Calculated properties

compound & system & functional & remark & stable charge from the valence band maximum to the conduction band minimum of GaAs [e] \\
\hline
Ga dangling bond with As_3 back-bonding and an added F, near the HfO$_2$-on-GaAs(110) interface & 0.9 Å below interface 1 on the GaAs side, top HfO$_2$/GaAs(110) interface & r2SCAN & one site in one model; shallow levels aren't counted; a lower structure may be missing; the passivant also bonds to other atoms & 0.00 \\